Within r²SCAN ΔSCF, an In atom (with a share of the trapped electrons; neighbours O at 2.14, 2.24 and 2.30 Å; H at 2.10 Å; nearest metal Ga at 2.62 Å; 1.52 Å from the defect) at an O vacancy holding one H (charge -1; as H on metal; the missing O was bonded to 1 In and 2 Ga; nearest metals In at 1.5 Å, Ga at 2.1 Å, Ga at 2.1 Å, In at 3.2 Å and Ga at 3.4 Å) in amorphous indium-gallium oxide (2:1 In:Ga) (remark: not checked against measurements; a learned potential made the glass; the structure isn't a minimum in HSE06; it may ionize in a larger cell; metals trap two of the electrons, and in HSE06 such forms are almost never as stable as charge +1; without the cell's charged background, about 0.2 eV higher per unit of positive charge) is found to have an In 3d core-level binding energy shift relative to the In average in the defect-free film of -0.27 eV. Indium replacing gallium next to a nitrogen vacancy in GaN (charge +3, atom: In with 3 N at 2.05 to 2.07 Å, part of the defect) was studied in PBEsol ΔSCF on r²SCAN geometries (remark: such values missed their lab check, which had only other elements; less sure, as charge may have moved towards the hole), where its In 3d core-level binding energy shift relative to substitutional In on the Ga site in charge state 0 equals 1.81 eV. Within HSE06 ΔSCF on r²SCAN geometries, an In atom (neighbours O at 2.14, 2.18, 2.18, 2.19 and 2.25 Å; H at 1.95 Å; nearest metal Zn at 3.06 Å; 1.95 Å from the defect) at an O vacancy holding one H (charge +1; as H on metal; the missing O was bonded to 3 In and 1 Zn; nearest metals In at 2.0 Å, In at 2.1 Å, Zn at 2.5 Å, In at 2.6 Å and Zn at 3.2 Å) in amorphous In-Ga-Zn oxide (In:Ga:Zn = 2:1:3) (remark: not checked against measurements; a learned potential made the glass; without the cell's charged background, about 0.2 eV higher per unit of positive charge) is found to have an In 3d core-level binding energy shift relative to the In average in the defect-free film of 0.11 eV. Within r²SCAN ΔSCF, an In atom (with a share of the trapped electrons; neighbours O at 2.12, 2.19, 2.24 and 2.30 Å; nearest metal Zn at 2.99 Å; 5.56 Å from the defect) at interstitial H (charge -1; as a hydroxyl; nearest metals In at 2.4 Å, Ga at 2.5 Å, In at 2.5 Å, In at 2.6 Å and Zn at 2.7 Å) in amorphous In-Ga-Zn oxide (In:Ga:Zn = 4:1:1) (remark: not checked against measurements; a learned potential made the glass; it may ionize in a larger cell; metals trap two of the electrons, and in HSE06 such forms are almost never as stable as charge +1; includes a lasting rearrangement of the glass; without the cell's charged background, about 0.2 eV higher per unit of positive charge) is found to have an In 3d core-level binding energy shift relative to the In average in the defect-free film of -0.72 eV. A metal with a share of the trapped electrons at an O vacancy (charge 0) in amorphous oxide with a metal composition of In:Ga:Zn = 1:2:1 was studied in r²SCAN ΔSCF (remark: not checked against measurements; a learned potential made the glass; some sites include a lasting rearrangement of the glass), where its average In 3d chemical shift for indium bonded to 5 O (4 sites, relative to the mean indium binding energy in the defect-free film) equals -0.53 eV, its average Zn 2p binding energy shift for 5 sites occupied by Zn, with respect to the Zn average in the defect-free film equals -0.02 eV, its lowest shift in Zn 2p core-electron binding energy (ΔCEBE) among 5 zinc sites, measured from the zinc mean in the defect-free film equals -0.46 eV, its maximum ΔE_B(Zn 2p) over 5 Zn-occupied sites, referenced to the mean for Zn in the defect-free film equals 0.36 eV and its 1σ spread of the Zn 2p core-level binding-energy shift over 5 sites where that atom is Zn equals 0.34 eV. Within r²SCAN ΔSCF, an In atom (with a share of the trapped electrons; neighbours O at 2.19, 2.19, 2.27, 2.36 and 2.40 Å; nearest metal Ga at 2.74 Å; 2.23 Å from the defect) at an O vacancy holding one H (charge -1; as H on metal; the missing O was bonded to 1 In and 2 Ga; nearest metals Ga at 1.7 Å, Ga at 1.9 Å, In at 2.2 Å, In at 3.2 Å and Ga at 3.5 Å) in amorphous indium-gallium oxide (1:2 In:Ga) (remark: not checked against measurements; a learned potential made the glass; the structure isn't a minimum in HSE06; metals trap two of the electrons, and in HSE06 such forms are almost never as stable as charge +1; without the cell's charged background, about 0.2 eV higher per unit of positive charge) is found to have an In 3d core-level binding energy shift relative to the In average in the defect-free film of -0.46 eV. An In atom (neighbours O at 2.07, 2.16, 2.18, 2.20, 2.27 and 2.45 Å; nearest metal In at 3.12 Å) in amorphous indium-zinc oxide (2:1 In:Zn) (defect-free, quenched sample 3) was studied in LAK ΔSCF on r²SCAN geometries (remark: not checked against measurements; a learned potential made the glass), where its In 3d core-level binding energy shift relative to the In average in the defect-free film equals -0.32 eV. An In atom (neighbours O at 2.02, 2.02, 2.07 and 2.16 Å; nearest metal Ga at 2.99 Å; 2.36 Å from the defect) at an O vacancy (charge +2; the missing O was bonded to 2 In, 1 Ga and 1 Zn; nearest metals Zn at 2.3 Å, Ga at 2.3 Å, In at 2.4 Å, In at 2.4 Å and Zn at 3.7 Å) in amorphous phase of InGaZnO₄ (3 K/ps quench) was studied in LAK ΔSCF on r²SCAN geometries (remark: not checked against measurements; a learned potential made the glass; without the cell's charged background, about 0.2 eV higher per unit of positive charge), where its In 3d core-level binding energy shift relative to the In average in the defect-free film equals 0.28 eV. Within r²SCAN ΔSCF, an In atom (with a share of the trapped electrons; neighbours O at 2.16, 2.16, 2.20 and 2.29 Å; nearest metal Ga at 2.91 Å; 1.46 Å from the defect) at an O vacancy (charge 0; the missing O was bonded to 2 In and 1 Ga; nearest metals In at 1.5 Å, In at 1.8 Å, Ga at 2.2 Å, In at 3.6 Å and Ga at 3.7 Å) in amorphous oxide with a metal composition of In:Ga:Zn = 3:2:1 (remark: not checked against measurements; a learned potential made the glass; the structure isn't a minimum in HSE06) is found to have an In 3d core-level binding energy shift relative to the In average in the defect-free film of -0.27 eV. An In atom (neighbours O at 2.10, 2.13, 2.14, 2.22 and 2.24 Å; H at 1.97 Å; nearest metal In at 3.15 Å; 1.97 Å from the defect) at an O vacancy holding one H (charge +1; as H on metal; the missing O was bonded to 3 In; nearest metals In at 2.2 Å, In at 2.5 Å, In at 2.6 Å, In at 2.8 Å and Ga at 3.0 Å) in amorphous In-Ga oxide (In:Ga = 3:1) was studied in r²SCAN ΔSCF (remark: not checked against measurements; a learned potential made the glass; without the cell's charged background, about 0.2 eV higher per unit of positive charge), where its In 3d core-level binding energy shift relative to the In average in the defect-free film equals -0.14 eV. An In atom (with a share of the trapped electrons; neighbours O at 2.09, 2.11, 2.16 and 2.19 Å; nearest metal Zn at 2.98 Å; 2.12 Å from the defect) at an O vacancy (charge 0; the missing O was bonded to 3 In and 1 Zn; nearest metals In at 2.1 Å, Zn at 2.1 Å, In at 2.1 Å, In at 2.4 Å and In at 3.8 Å) in amorphous In-Zn oxide (In:Zn = 5:1) was studied in LAK ΔSCF on r²SCAN geometries (remark: not checked against measurements; a learned potential made the glass; it may ionize in a larger cell), where its In 3d core-level binding energy shift relative to the In average in the defect-free film equals -0.42 eV. An In atom (neighbours O at 2.05, 2.07, 2.08 and 2.13 Å; nearest metal In at 3.19 Å; 2.28 Å from the defect) at an O vacancy (charge +2; the missing O was bonded to 4 In; nearest metals In at 2.3 Å, In at 2.5 Å, In at 2.5 Å, In at 3.1 Å and In at 3.6 Å) in amorphous In-Ga-Zn oxide (In:Ga:Zn = 10:1:1) was studied in r²SCAN ΔSCF (remark: not checked against measurements; a learned potential made the glass; without the cell's charged background, about 0.2 eV higher per unit of positive charge), where its In 3d core-level binding energy shift relative to the In average in the defect-free film equals 0.70 eV. Carbon replacing phosphorus next to oxygen replacing phosphorus in InP (charge 0, atom: In with 1 C at 2.18 Å and 2 P at 2.55 to 2.56 Å, 2.2 Å from the defect) was studied in r²SCAN ΔSCF (remark: such values missed their lab check, which had only other elements; one k-point can split like atoms by about 0.3 eV), where its In 3d BE shift vs. pristine crystal equals 0.28 eV, its initial-state contribution to the In 3d core-level shift relative to the perfect crystal equals 0.24 eV and its screening contribution to the In 3d binding-energy shift with respect to the pristine crystal equals 0.04 eV. Within PBEsol ΔSCF on r²SCAN geometries, beryllium replacing gallium next to an arsenic vacancy in CuAu-I ordered InGaAs₂ (P4̄m2) (In and Ga in alternate (001) planes (the real alloy is mostly random), charge 0, atom: In with 3 As at 2.68 to 2.75 Å and 1 In at 3.02 Å, 2.1 Å from the defect) (remark: such values missed their lab check, which had only other elements; one k-point can split like atoms by about 0.3 eV) is found to have an In 3d BE shift vs. pristine crystal of -0.07 eV. An In atom (with a share of the trapped electrons; neighbours O at 2.11, 2.20, 2.21 and 2.27 Å; nearest metal In at 3.02 Å; 3.26 Å from the defect) at interstitial H (charge -1; as a hydroxyl; nearest metals Zn at 2.4 Å, Zn at 2.5 Å, Ga at 2.9 Å, Ga at 3.2 Å and In at 3.3 Å) in amorphous In-Ga-Zn oxide (In:Ga:Zn = 3:1:2) was studied in LAK ΔSCF on r²SCAN geometries (remark: not checked against measurements; a learned potential made the glass; it may ionize in a larger cell; metals trap two of the electrons, and in HSE06 such forms are almost never as stable as charge +1; includes a lasting rearrangement of the glass; without the cell's charged background, about 0.2 eV higher per unit of positive charge), where its In 3d core-level binding energy shift relative to the In average in the defect-free film equals -0.49 eV. An In atom (bonded to 2 O at 2.09 to 2.25 Å and 2 P at 2.52 to 2.60 Å; 0.0 Å from the defect's centre; 0.6 Å into the InP from the interface) at an In dangling bond (backed by two P and one O) (charge +1; 0.6 Å into the InP from the interface) in a stack of Al₂O₃/In-terminated InP(001) was studied in HSE06 ΔSCF (remark: atoms' shifts narrowly missed their lab check; one small model of the interface; the defect has rebonded away from its first site), where its In 3d core-level shift (CLS) from the mean binding energy inside the InP in the absence of the defect equals 0.70 eV. Within PBEsol ΔSCF on r²SCAN geometries, indium replacing hafnium next to silicon replacing hafnium in monoclinic HfO₂ (P2₁/c) (charge -1, atom: In with 7 O at 2.08 to 2.39 Å, part of the defect) (remark: such values missed their lab check, which had only other elements) is found to have an In 3d core-level binding energy shift relative to substitutional In on the Hf site in charge state -1 of 0.34 eV. Within LAK ΔSCF on r²SCAN geometries, an In atom (with a share of the trapped electrons; neighbours O at 2.04, 2.07, 2.09 and 2.12 Å; nearest metal In at 3.14 Å; 5.09 Å from the defect) at interstitial H (charge -1; as a hydroxyl; nearest metals In at 2.5 Å, In at 2.7 Å, In at 2.9 Å, In at 2.9 Å and In at 3.1 Å) in amorphous In2O3 (remark: not checked against measurements; a learned potential made the glass; the structure isn't a minimum in HSE06; it may ionize in a larger cell; metals trap two of the electrons, and in HSE06 such forms are almost never as stable as charge +1; without the cell's charged background, about 0.2 eV higher per unit of positive charge) is found to have an In 3d core-level binding energy shift relative to the In average in the defect-free film of -0.58 eV. Indium replacing tin next to an oxygen vacancy in alpha-SnO (charge -1, atom: In with 3 O at 2.35 to 2.38 Å, part of the defect) was studied in HSE06 ΔSCF on r²SCAN geometries (remark: such values missed their lab check, which had only other elements), where its In 3d core-level binding energy shift relative to substitutional In on the Sn site in charge state -1 equals -0.03 eV. An In atom (bonded to 6 O at 2.05 to 2.35 Å; 3.6 Å from the defect's centre; 2.4 Å into the amorphous InGa3Zn2O8 from the interface) at an O vacancy with added 2 H (charge +4; 1.0 Å into the amorphous HfO2 from the interface) in a stack of bilayer of a-HfO₂ on top of a-InGa₃Zn₂O₈ was studied in r²SCAN ΔSCF on HSE06 geometries (remark: atoms' shifts narrowly missed their lab check; one small model of the interface; includes a wider rearrangement of the stack; the passivant doesn't stay bonded at the defect), where its XPS binding-energy shift of In 3d from the same atom's defect-free value equals 0.49 eV. An In atom (bonded to 4 O at 2.04 to 2.20 Å and 2 F at 2.30 to 2.37 Å; bonded to the added F; 4.4 Å into the amorphous In2O3 from the interface) at an O vacancy with added 2 F (charge 0; 5.5 Å into the amorphous In2O3 from the interface) in a stack of bilayer of a-HfO₂ on top of a-In₂O₃ was studied in HSE06 ΔSCF (remark: atoms' shifts narrowly missed their lab check; one small model of the interface; includes a wider rearrangement of the stack), where its ΔE_B(In 3d) referenced to the average line position inside the a-In₂O₃ layer without the defect equals 0.27 eV. Within HSE06 ΔSCF on r²SCAN geometries, an In atom (with a share of the trapped electrons; neighbours O at 2.14, 2.20 and 2.27 Å; nearest metal In at 2.84 Å; 3.62 Å from the defect) at interstitial H (charge -1; as a hydroxyl; nearest metals Zn at 2.5 Å, In at 2.7 Å, In at 2.8 Å, In at 3.0 Å and Zn at 3.1 Å) in amorphous oxide with a metal composition of In:Ga:Zn = 2:1:2 (remark: not checked against measurements; a learned potential made the glass; metals trap two of the electrons, and in HSE06 such forms are almost never as stable as charge +1; includes a lasting rearrangement of the glass; without the cell's charged background, about 0.2 eV higher per unit of positive charge) is found to have an In 3d core-level binding energy shift relative to the In average in the defect-free film of -0.11 eV. Within r²SCAN ΔSCF, an In atom (with a share of the trapped electrons; neighbours O at 2.25, 2.26, 2.28 and 2.28 Å; nearest metal Ga at 2.93 Å; 4.62 Å from the defect) at interstitial H (charge -1; as a hydroxyl; nearest metals Ga at 2.4 Å, In at 2.7 Å, Ga at 3.0 Å, Ga at 3.3 Å and Ga at 3.4 Å) in amorphous In-Ga-Zn oxide (In:Ga:Zn = 1:4:1) (remark: not checked against measurements; a learned potential made the glass; metals trap two of the electrons, and in HSE06 such forms are almost never as stable as charge +1; includes a lasting rearrangement of the glass; without the cell's charged background, about 0.2 eV higher per unit of positive charge) is found to have an In 3d core-level binding energy shift relative to the In average in the defect-free film of -0.21 eV. Within HSE06 ΔSCF on r²SCAN geometries, an In atom (with a share of the trapped electrons; neighbours O at 2.14, 2.19 and 2.23 Å; nearest metal Ga at 2.99 Å; 1.63 Å from the defect) at an O vacancy (charge 0; the missing O was bonded to 1 In and 2 Ga; nearest metals In at 1.6 Å, Ga at 1.8 Å, Ga at 2.1 Å, In at 2.9 Å and In at 3.6 Å) in amorphous oxide with a metal composition of In:Ga:Zn = 2:3:1 (remark: not checked against measurements; a learned potential made the glass) is found to have an In 3d core-level binding energy shift relative to the In average in the defect-free film of -0.88 eV.